First-principles data

AgAsK2 in #63; HSE06; calculated band gap 1.6 eV